1. CNNbTa in R-3m, R-3m-type order, 38% pairs of dissimilar atoms: DFT (PBEsol) enthalpy of formation -0.9 eV per atom